HSE12s gives PdCuIn2 (space group No. 225) (remark: without LO-TO splitting) a top zone-centre optical mode of 138 cm⁻¹.
PET-OMAD-S (machine-learned potential) gives CMo2 (space group No. 164) (under biaxial strain of -1.5% in the (10-10) plane) (remark: without LO-TO splitting) a top zone-centre optical mode of 681 cm⁻¹.
PBEsol predicts that Na2PtSe2 (space group Cmc21) (-1.2% uniaxial strain along [010]) (remark: without LO-TO splitting) has a top zone-centre optical mode of 225 cm⁻¹.
r2SCAN gives Ti2BN (space group Cmcm) (remark: without LO-TO splitting) a top zone-centre optical mode of 808 cm⁻¹.
PBEsol predicts that Co3PtGeSi3 (space group No. 146) (with the lattice vectors of Co3NiGeSi3) (remark: without LO-TO splitting) has a top zone-centre optical mode of 437 cm⁻¹.
PBEsol predicts that La2PbSnO6 (space group No. 148) (remark: without LO-TO splitting) has a top zone-centre optical mode of 589 cm⁻¹.
LDA gives B2 NiAl (space group Pm-3m) (remark: without LO-TO splitting) a top zone-centre optical mode of 310 cm⁻¹.
HSE06 gives SrAuGa3 (space group No. 107) (remark: without LO-TO splitting) a top zone-centre optical mode of 199 cm⁻¹.
r2SCAN gives RbLaIn2Br6 (space group No. 146) (remark: without LO-TO splitting) a top zone-centre optical mode of 152 cm⁻¹.
r2SCAN predicts that Hf3Ru2Cu (space group No. 123) (remark: without LO-TO splitting) has a top zone-centre optical mode of 205 cm⁻¹.
PET-OMAD-S (machine-learned potential) gives PbHgSTe (space group Pmm2) (remark: without LO-TO splitting) a top zone-centre optical mode of 215 cm⁻¹.
PET-MAD-S 1.6+D3(BJ) (machine-learned potential) predicts that Be3ZnS3Se (space group No. 160) (remark: without LO-TO splitting) has a top zone-centre optical mode of 636 cm⁻¹.